Calculated properties

* RbKCd3O4 (space group Cm): r2SCAN Cd–O nearest-neighbor distance 2.11 Å, K–O nearest-neighbor distance 2.57 Å, Rb–O nearest-neighbor distance 2.89 Å
* InAl4S7 (space group Pmn21, #31): r2SCAN Al–S nearest-neighbor distance 2.18 Å, In–S nearest-neighbor distance 2.60 Å
* Ca2Pt3AuAl4 (space group P-4m2, #115): r2SCAN Pt–Al nearest-neighbor distance 2.46 Å, Au–Al nearest-neighbor distance 2.53 Å, Ca–Al nearest-neighbor distance 3.29 Å
* Pd5Ge (space group Cmmm): r2SCAN Pd–Ge nearest-neighbor distance 2.66 Å, Pd–Pd nearest-neighbor distance 2.67 Å
* Cu3InCr8S16 (space group R3m, #160): r2SCAN Cu–S nearest-neighbor distance 2.26 Å, Cr–S nearest-neighbor distance 2.37 Å, In–S nearest-neighbor distance 2.43 Å
* BaPtBi (space group P63/mmc, #194): r2SCAN+rVV10 Pt–Bi nearest-neighbor distance 2.71 Å, Ba–Pt nearest-neighbor distance 3.64 Å
* Ba2MgAu3In4 (space group P-4m2, #115): r2SCAN Au–In nearest-neighbor distance 2.79 Å, Mg–In nearest-neighbor distance 2.86 Å, Ba–Au nearest-neighbor distance 3.63 Å
* Y3Ge2Si2 (space group C2/m): r2SCAN Si–Si nearest-neighbor distance 2.40 Å, Ge–Si nearest-neighbor distance 2.42 Å, Y–Si nearest-neighbor distance 2.92 Å
* Sc8Co2In (space group Imm2, #44): r2SCAN Sc–Co nearest-neighbor distance 2.55 Å, Sc–In nearest-neighbor distance 2.81 Å
* Ra2GdOsO6 (space group Fm-3m, #225): r2SCAN Os–O nearest-neighbor distance 1.98 Å, Gd–O nearest-neighbor distance 2.28 Å, Ra–O nearest-neighbor distance 3.01 Å
* C14H9Cu2N5S2 (space group P-1, #2): r2SCAN+rVV10 N–H nearest-neighbor distance 1.02 Å, C–H nearest-neighbor distance 1.08 Å, C–N nearest-neighbor distance 1.17 Å, C–C nearest-neighbor distance 1.38 Å, C–S nearest-neighbor distance 1.64 Å, Cu–N nearest-neighbor distance 1.91 Å
* CmTiO4 (space group P2/c, #13): r2SCAN Ti–O nearest-neighbor distance 1.89 Å, nearest-neighbour distance d(Cm–O) 2.25 Å